DFT results

At the PBEsol level, GeHfO8Si2 (P3) (-1.6% biaxial strain in the (0001) plane) shows a harmonic mean of the directional hole effective masses of 2.396 m₀, a strain energy per atom of 1.743 meV per atom and an average of the two in-plane principal stresses (tension taken as positive) of -0.674 GPa. At the r2SCAN+rVV10 level, ytterbium dibromide (YbBr2) (P-3m1) (remark: 4f levels left out) shows a harmonic mean of the directional hole effective masses of 0.973 m₀. According to r2SCAN, C16H24I4CuN2 (C2) (remark: doubtful) has a harmonic mean of the directional hole effective masses of 4.640 m₀. According to rVV10, C2H8Cl2N4Se2Zn (P-1) (remark: doubtful) has a harmonic mean of the directional hole effective masses of 6.978 m₀. At the r2SCAN+D3(BJ) level, boron monoselenide (BSe) (R-3m) (at 4 GPa) shows a harmonic mean of the directional hole effective masses of 0.439 m₀. At the PBEsol level, MgMoN2 (P63/mmc) shows a harmonic mean of the directional hole effective masses of 0.408 m₀. Measurements on SnSe (Pnma) find a hole mass of 0.15 m_e (orthorhombic, density-of-states). According to GLLB-SC, orthorhombic tin(II) selenide (Pnma) has a harmonic mean of the directional hole effective masses of 0.348 m₀. At the PBEsol level, LuGa2Al4P7 (Imm2) shows a harmonic mean of the directional hole effective masses of 0.491 m₀. At the rev-vdW-DF2 level, GaInS2Se (Cmc21) shows a harmonic mean of the directional hole effective masses of 0.756 m₀ and a median photon energy of the optical transitions of 4.811 eV. At the PBEsol level, BiO6Pb2Sc (Fm-3m) (remark: doubtful) shows a harmonic mean of the directional hole effective masses of 1.538 m₀. At the r2SCAN+rVV10 level, BaZrN2 (P4/nmm) (+1.5% uniaxial strain along [001]) shows a harmonic mean of the directional hole effective masses of 0.531 m₀, a strain energy per atom of 1.159 meV per atom and a uniaxial stress σ (positive in tension) of 1.474 GPa. According to LDA, diarsenic trisulfide (As2S3) (P21/m) (on the lattice of Sb2S3) has a harmonic mean of the directional hole effective masses of 0.439 m₀. According to mBJ, Mg7S5Se2 (R-3m) has a harmonic mean of the directional hole effective masses of 0.629 m₀. According to optB88-vdW, C10H9N3 (P-1) (at 0.5 GPa) has a harmonic mean of the directional hole effective masses of 3.640 m₀. At the AM05 level, KAgC2N2 (R-3m) (-2% uniaxial strain along [1-100]) (remark: doubtful) shows a harmonic mean of the directional hole effective masses of 2.734 m₀. According to r2SCAN, InNb2Rh2Sb (I-42d) has a harmonic mean of the directional hole effective masses of 0.295 m₀, a G_Hill of 67.34 GPa, an E_Hill of 178.1 GPa, an elastic stiffness c11 of 253.4 GPa and an elastic stiffness c12 of 123.7 GPa. According to TPSS, Cu2InNaSe4Ti (P-42m) (on the lattice of Cu2AgInTiSe4) (remark: doubtful) has a harmonic mean of the directional hole effective masses of 1.550 m₀. According to r2SCAN, AlGa3Li4O8 (P1) has a harmonic mean of the directional hole effective masses of 1.298 m₀. According to r2SCAN+D3(BJ), C18H24N2O4 (P-1) has a harmonic mean of the directional hole effective masses of 1.456 m₀. At the r2SCAN+D3(BJ) level, selenium(IV) oxide (SeO2) (P212121) (+3.6% shear strain between [100] and [001]) (remark: doubtful) shows a harmonic mean of the directional hole effective masses of 4.216 m₀. At the r2SCAN level, TlAuSe (Cmcm) shows a harmonic mean of the directional hole effective masses of 0.627 m₀. At the PBEsol level, Ba2Cs2STe2 (C2/m) (on the lattice of Cs2Pb2STe2) shows a harmonic mean of the directional hole effective masses of 1.830 m₀. At the rev-vdW-DF2 level, hafnium trisulphide (HfS3) (P21/m) (-3% uniaxial strain along [100]) shows a harmonic mean of the directional hole effective masses of 0.701 m₀, a strain energy per atom of 7.509 meV per atom and a uniaxial stress σ (positive in tension) of -4.023 GPa. According to AM05, CsHgLiTe2 (I-4m2) has a harmonic mean of the directional hole effective masses of 0.337 m₀, a G_Hill of 11.84 GPa, an E_Hill of 29.85 GPa, an elastic stiffness c11 of 46.32 GPa and an elastic stiffness c12 of 5.67 GPa. At the rVV10 level, C6H12Cl2HgN4Te3 (P-1) shows a harmonic mean of the directional hole effective masses of 3.079 m₀. According to MGGAC, MoAsF6 (R-3) has a harmonic mean of the directional hole effective masses of 2.772 m₀ and a largest on-site spin moment of 2.612 μ_B. According to MS-B86bl, AgO4VZn (I-4) (remark: doubtful) has a harmonic mean of the directional hole effective masses of 6.233 m₀. At the PBEsol level, cubic double perovskite strontium aluminum niobate (-1.5% biaxial strain in the (001) plane) (remark: doubtful) shows a harmonic mean of the directional hole effective masses of 1.140 m₀. According to rev-vdW-DF2, F2H2Sn (C2/c) (at 1 GPa) has a harmonic mean of the directional hole effective masses of 1.046 m₀. According to rev-vdW-DF2, Zr3HfO8 (Pmm2) (+3% shear strain between [100] and [010]) (remark: doubtful) has a harmonic mean of the directional hole effective masses of 1.136 m₀. According to PBEsol+U, CdH12O9Te (R3) (at 3 GPa) (remark: doubtful) has a harmonic mean of the directional hole effective masses of 3.901 m₀. At the r2SCAN+D3(BJ)-ATM level, C8H8OS2 (P-1) (+1% biaxial strain in the (001) plane) shows a harmonic mean of the directional hole effective masses of 4.417 m₀, a strain energy per atom of 0.113 meV per atom and an average of the two in-plane principal stresses (tension taken as positive) of 0.246 GPa.